When the 197Au Mössbauer effect in Ti4AuC2S (space group P-6m2) is calculated with r2SCAN, the quadrupole splitting (Au) is -3.20 mm/s, the field gradient Vzz (Au) is -30.1 ×10²¹ V/m² and the field gradient's asymmetry (Au) is 0.00. When SnSe2 (space group I-42d) is calculated with r2SCAN+rVV10, the rms displacement along one axis at 0 K (Sn) is 0.042 Å and the rms displacement along one axis at 0 K (Se) is 0.051 Å. When CaSnV2O8 (space group C2/m) is calculated with r2SCAN, the electron polaron mass is 11 m_e. We ran r2SCAN on Rb2KHg3F12 (space group P-1) and found that its sizes of spin moments (with spin-orbit coupling, Hg) is 0.32 μB, its sizes of spin moments (with spin-orbit coupling, F) is 0.16 μB and its net spin moment (with spin-orbit coupling) is 0.97 μB per formula unit. When the 193Ir Mössbauer effect in Zr2Mo3Ir (space group P63/mmc) is calculated with r2SCAN, the quadrupole splitting (Ir) is -2.49 mm/s, the field gradient Vzz (Ir) is -16.2 ×10²¹ V/m² and the field gradient's asymmetry (Ir) is 0.00. We ran HSE06 on the arsenic–phosphorus complex (AsC–PC) in C (space group Fd-3m) (remark: shallow levels aren't counted) and found that its highest stable charge is 2 e. When ZrRhIr2 (space group P4/mmm) is calculated with r2SCAN, the field gradient Vzz (Ir) is -6.77 ×10²¹ V/m², the field gradient's asymmetry (Ir) is 0.47, the quadrupole coupling size (Ir) is 134 MHz and the highest NQR line (Ir) is 69.2 MHz. We ran r2SCAN on Cu2ZnSiTe2S2 (space group C2) and found that its rms displacement at 298 K (Si, a) is 0.087 Å, its rms displacement at 298 K (Si, b) is 0.088 Å, its rms displacement at 298 K (Si, c) is 0.088 Å, its rms displacement at 298 K (Te, a) is 0.094 Å, its rms displacement at 298 K (Te, b) is 0.093 Å and its rms displacement at 298 K (Te, c) is 0.093 Å. When La3Rh2PtIn3 (space group P-62m) is calculated with r2SCAN, the field gradient Vzz (Pt) is 4.76 ×10²¹ V/m² and the field gradient's asymmetry (Pt) is 0.00. When Na3Eu(CO3)3 (space group Ama2) is calculated with r2SCAN, the rms displacement at 298 K (C, a) is 0.098 Å, the rms displacement at 298 K (C, b) is 0.097 Å, the rms displacement at 298 K (C, c) is 0.096 Å, the rms displacement at 298 K (O, a) is 0.125 Å, the rms displacement at 298 K (O, b) is 0.113 Å and the rms displacement at 298 K (O, c) is 0.124 Å. We ran r2SCAN+SOC on Co2GaGe (space group P4/mmm) and found that its magnetic anisotropy constant is 0.018 MJ/m³ and its magnetic anisotropy energy is 0.0026 meV per magnetic atom. When an iron substitutional on calcium (FeCa) in K2NiF4-type Ca2SiO4 is calculated with r2SCAN with HSE06 band edges, the transition level above valence band (+2/+1) is 0.70 eV. When chalcopyrite MgSiAs2 (space group I-42d) is calculated with r2SCAN, the hole polaron mass is 0.37 m_e. When the 197Au Mössbauer spectrum of Hf3AuCN (space group P-3m1) is calculated with r2SCAN, the quadrupole splitting (Au) is -5.30 mm/s, the field gradient Vzz (Au) is -50.0 ×10²¹ V/m² and the field gradient's asymmetry (Au) is 0.00. We ran GW (G0W0 from r2SCAN) on Pb4Zr3TiO12 (space group I4mm) and found that its calculated band gap is 3.61 eV. When Tl2MnSnTe4 (space group I-42m) is calculated with r2SCAN+SOC, the magnetic anisotropy constant is 0.096 MJ/m³ and the magnetic anisotropy energy is 0.15 meV per magnetic atom. When the 193Ir Mössbauer effect in Mg2IrAu (space group P4/mmm) is calculated with r2SCAN, the quadrupole splitting (Ir) is -1.61 mm/s, the field gradient Vzz (Ir) is -10.4 ×10²¹ V/m² and the field gradient's asymmetry (Ir) is 0.00. When YSc2 (space group C2/m) is calculated with r2SCAN, the Neel temperature is 136 K, the mean field temperature is 187 K, the Curie Weiss temperature is 95 K and the magnon bandwidth is 213 meV. We ran HSE06 on a germanium monovacancy (VGe) in Ag2CdGeTe3Se (space group Cm) and found that its transition level above valence band (+2/+1) is 0.34 eV and its transition level below conduction band (+2/+1) is 0.30 eV. We ran r2SCAN on NiSnOS (space group P-1) and found that its electron density of states mass is 2.0 m_e, its effective density of conduction states at 300 K is 7e+19 per cm³, its distance to the next conduction band of its spin is 0.01 eV, its hole mass is 0.97 m_e, its hole density of states mass is 2.9 m_e and its effective density of valence states at 300 K is 1.2e+20 per cm³. When MnNi2Au (space group P4/mmm) is calculated with r2SCAN+SOC, the orbital moments (spins along c, Mn) is 0.006 μB, the orbital moments (spins along a, Mn) is 0.013 μB and the orbital moments (spins along a, Ni) is 0.034 μB. We ran r2SCAN on BaP2O6 (space group P21/c) (T/K = 600) and found that its four phonon percent of heat carrying phonons scattering is 17 and its tunnelling percent of conductivity is 41. When Y3AlO (space group Cmcm) is calculated with r2SCAN, the plasma frequency is 2.79 eV, the rms Fermi velocity is 3.81 ×10⁵ m/s, the resistivity times mean free path is 26.0 ×10⁻¹⁶ Ω m², the lowest plasma frequency is 0.78 eV, the highest plasma frequency is 4.39 eV and the resistivity times mean free path along best axis is 11.1 ×10⁻¹⁶ Ω m². When SrPO3F (space group P21/c) (T/K = 600) is calculated with r2SCAN, the frequency below which heat is carried in 100 nm grains (50%) is 65 cm-1 and the frequency below which heat is carried in 100 nm grains (90%) is 562 cm-1. We ran r2SCAN on Y6AuSe3S2 (space group C2/m) and found that its field gradient Vzz (Au) is -1.95 ×10²¹ V/m², its field gradient's asymmetry (Au) is 0.14, its quadrupole coupling size (Au) is 25.8 MHz and its highest NQR line (Au) is 12.9 MHz. When CsUS2 (space group R-3m) is calculated with r2SCAN+rVV10, the formation energy is -1.77 eV/atom. We ran r2SCAN on Sr2Rh4AuSn3 (space group P-4m2) and found that its quadrupole coupling size (Au) is 10.1 MHz and its highest NQR line (Au) is 5.05 MHz. We ran r2SCAN on ZnTiN2 (space group Pna21) and found that its electron polaron mass is 1.5 m_e. We ran r2SCAN+rVV10 on La4GeP2 (space group Cmcm) and found that its energy above hull is 36 meV/atom, its states at Fermi level is 0.54 per eV per atom and its unenhanced Sommerfeld coefficient is 8.89 mJ/(mol K²). When Pr on Ba's site in BaSi(PO4)2 (space group C2/m) is calculated with r2SCAN with HSE06 band edges (remark: 4f levels left out), the transition level above valence band (+1/0) is 5.47 eV, the transition level below conduction band (+1/0) is 1.92 eV, the transition level above valence band (0/-1) is 6.27 eV, the transition level below conduction band (0/-1) is 1.13 eV, the transition level above valence band (-1/-2) is 6.61 eV and the transition level below conduction band (-1/-2) is 0.79 eV. When TaNbCrMn (space group P4mm) is calculated with r2SCAN+SOC, the orbital moments (spins along c, Mn) is 0.010 μB, the orbital moments (spins along a, Ta) is -0.020 μB and the orbital moments (spins along a, Nb) is -0.011 μB. When cubic Laves phase NpOs2 is calculated with r2SCAN, the field gradient Vzz (Os) is -25.1 ×10²¹ V/m², the field gradient's asymmetry (Os) is 0.00, the quadrupole coupling size (Os) is 522 MHz and the highest NQR line (Os) is 261 MHz.